Calculated properties

## CoPt2 [P-62m]
HSE06 results
calculated band gap: 0.00 eV

## RbInBiH [P3m1]
r²SCAN results
calculated band gap: 0.24 eV

## Fr2Te3 [Cmc21], (110) slab, 6.9 Å thick film
HSE06 results
calculated band gap: 1.96 eV

## NiRu8 [I4/mmm]
PBEsol+DMFT results
calculated band gap: 0.00 eV

## Y4CuZn2Ga [R-3m], (11-20) slab, 12.4 Å thick film
PBEsol results
calculated band gap: 0.00 eV

## TaAu2Cu, (110) film, about 8 Å thick, with Ag for the outermost Au
r²SCAN results
calculated band gap: 0.00 eV

## BaAl2Ge2 [Fmmm]
PBEsol results
calculated band gap: 0.00 eV

## Sr4Li4CuAg3O8 [Pm]
evGW0@PBEsol results
calculated band gap: 3.08 eV

## ordered Cd0.75Hg0.25As2 [C222]
HSE06 results
remark: doubtful
calculated band gap: 0.60 eV

## Au6Ag2Ge [Cmmm], (010) slab, 14.1 Å thick film
LDA results
calculated band gap: 0.00 eV

## Sn2WMo2S10 [Cm]
HSE06+D3 results
calculated band gap: 0.80 eV

## ordered Cd0.25Mg0.625Zn0.125Te [Amm2]
HSE06 results
calculated band gap: 2.48 eV